LuTc4P2 (Cmmm); DFT-r2SCAN; spin polarisation of the current, negative for the minority spin 0.0 %
rhombohedral Ti₂CO (R3̄m); r2SCAN+rVV10; spin polarisation of the current, negative for the minority spin 0.0 %; root-mean-square Fermi velocity 5.52 10⁵ m/s; lowest plasma frequency of any direction 3.40 eV; resistivity times mean free path 9.1 10⁻¹⁶ Ω m²; resistivity times mean free path, along the best axis 7.1 10⁻¹⁶ Ω m²; resistivity times mean free path, along the worst axis 20.7 10⁻¹⁶ Ω m²
tetragonal LaTe₅ (P4/nmm); r2SCAN+rVV10; spin polarisation of the current, negative for the minority spin 0.0 %; root-mean-square Fermi velocity 11.06 10⁵ m/s; lowest plasma frequency of any direction 0.53 eV; resistivity times mean free path 14.7 10⁻¹⁶ Ω m²; resistivity times mean free path, along the best axis 9.8 10⁻¹⁶ Ω m²; highest plasma frequency of any direction 8.32 eV
orthorhombic Ta₃Te₂ (Cmme); r2SCAN+rVV10; spin polarisation of the current, negative for the minority spin 0.0 %; root-mean-square Fermi velocity 2.61 10⁵ m/s; lowest plasma frequency of any direction 0.50 eV; resistivity times mean free path 104.8 10⁻¹⁶ Ω m²; resistivity times mean free path, along the best axis 42.9 10⁻¹⁶ Ω m²; resistivity times mean free path, along the worst axis 464.3 10⁻¹⁶ Ω m²
1T-TaS₂ (P3̄m1); r2SCAN+rVV10; spin polarisation of the current, negative for the minority spin 0.0 %; root-mean-square Fermi velocity 5.87 10⁵ m/s; lowest plasma frequency of any direction 1.83 eV; resistivity times mean free path 13.5 10⁻¹⁶ Ω m²; resistivity times mean free path, along the best axis 9.5 10⁻¹⁶ Ω m²; resistivity times mean free path, along the worst axis 82.0 10⁻¹⁶ Ω m²
NdPtAsO (P4/nmm); r2SCAN+rVV10; spin polarisation of the current, negative for the minority spin 0.0 %; root-mean-square Fermi velocity 6.29 10⁵ m/s; lowest plasma frequency of any direction 0.71 eV; resistivity times mean free path 16.7 10⁻¹⁶ Ω m²; resistivity times mean free path, along the best axis 11.2 10⁻¹⁶ Ω m²; resistivity times mean free path, along the worst axis 608.6 10⁻¹⁶ Ω m²
orthorhombic MoZrSi (Pnma); DFT-r2SCAN; spin polarisation of the current, negative for the minority spin 0.0 %; lowest plasma frequency of any direction 2.55 eV; highest plasma frequency of any direction 3.28 eV; resistivity times mean free path 21.9 10⁻¹⁶ Ω m²; resistivity times mean free path, along the best axis 18.3 10⁻¹⁶ Ω m²; resistivity times mean free path, along the worst axis 27.7 10⁻¹⁶ Ω m²
trigonal Hf₂BCl₂ (P3̄m1); r2SCAN+rVV10; spin polarisation of the current, negative for the minority spin 0.0 %; root-mean-square Fermi velocity 7.38 10⁵ m/s; lowest plasma frequency of any direction 0.52 eV; resistivity times mean free path 22.9 10⁻¹⁶ Ω m²; resistivity times mean free path, along the best axis 15.4 10⁻¹⁶ Ω m²; highest plasma frequency of any direction 4.86 eV
orthorhombic PdBa₃N (Cmcm); DFT-PBEsol; spin polarisation of the current, negative for the minority spin 0.0 %
AgTi4S8 (P2/m); r2SCAN+rVV10; spin polarisation of the current, negative for the minority spin 0.0 %; root-mean-square Fermi velocity 2.91 10⁵ m/s; lowest plasma frequency of any direction 1.26 eV; resistivity times mean free path 29.8 10⁻¹⁶ Ω m²; resistivity times mean free path, along the best axis 21.4 10⁻¹⁶ Ω m²; resistivity times mean free path, along the worst axis 83.1 10⁻¹⁶ Ω m²
L12 Rh₃Ti; DFT-r2SCAN; spin polarisation of the current, negative for the minority spin 0.0 %; lowest plasma frequency of any direction 6.08 eV; highest plasma frequency of any direction 6.08 eV; resistivity times mean free path 7.1 10⁻¹⁶ Ω m²; resistivity times mean free path, along the best axis 7.1 10⁻¹⁶ Ω m²; resistivity times mean free path, along the worst axis 7.1 10⁻¹⁶ Ω m²
tetragonal Ga₅Pd (I4/mcm); r2SCAN+rVV10; spin polarisation of the current, negative for the minority spin 0.0 %; root-mean-square Fermi velocity 9.22 10⁵ m/s; lowest plasma frequency of any direction 3.87 eV; resistivity times mean free path 18.9 10⁻¹⁶ Ω m²; resistivity times mean free path, along the best axis 11.3 10⁻¹⁶ Ω m²; resistivity times mean free path, along the worst axis 28.7 10⁻¹⁶ Ω m²